We ran PET-OMAD-S (machine-learned potential) on Si substituting for Ge in Ti4AlGeC2 (P-6m2) (1 in 4) and found that its ΔE_sub is 0.1 eV.
We ran DFT-PBE on H_i^0 in MoZrN2 (P-6m2) (32-atom cell) and found that its density of states N(E) averaged over approximately EF ± 0.4 eV is 0.422 states/eV per atom.
When V_Si^0 (site 5 of 8) in Ge3Si4 (Cm) (42-atom cell, Si-rich) is calculated with DFT-PBEsol (remark: doubtful: it includes the strain energy of another functional's geometry), the ΔEf is 2.8 eV.
When the (010) surface of ZrTiO4 (P21/m) (5.8 Å film) is calculated with AM05 (remark: doubtful: it includes the strain energy of another functional's geometry), the surface formation energy is 0.4 J/m².
We ran DFT-r2SCAN on the TiZrPbSrO6 (1 0 0) surface (I-4) (5.7 Å film) and found that its E_vac − E_VBM is 5.0 eV.
We ran DFT-PBEsol on hexagonal diamond Sn (remark: doubtful) and found that its density of states N(E) averaged over approximately EF ± 0.2 eV is 0.052 states/eV per atom.
We ran PET-OMat-S (machine-learned potential) on TiSc3N4 (Pm-3m) and found that its VRH shear modulus G is 164.7 GPa, its Hill Young's modulus EH is 389.3 GPa, its maximum phonon frequency at Γ (simulation cell) is 546.6 cm-1, its formation energy referenced to the Fm-3m phases of ScN and TiN is 20.11 meV per atom, its Poisson's ratio (Hill) is 0.182 and its longitudinal sound speed in the polycrystalline material is 9.681 km s⁻¹.
When the ZnCuO2 (1 1 0) surface (Pmma) (7.9 Å film) is calculated with r2SCAN+D3(BJ)-ATM (remark: doubtful: the gap is so narrow that the bands may be crossed or inverted), the computed smallest valence-to-conduction band gap at the same k-point is 0.154 eV.